DFT results

Hf3C (No. 71) by MACE-MPA-0 (machine-learned potential) => cell volume per atom 18 Å3/atom